Calculated properties

| Formula | Space group | System | Theory | Surface energy [J/m²] |
|---|---|---|---|---|
| (001) RhNbO4 surface | P2/c | 7.7 Å film | MACE-MPA-0 (machine-learned potential) | 1.0 |
| TiNb2Si6 | C222 | (001) surface, 19.7 Å film | r2SCAN+SOC | 2.4 |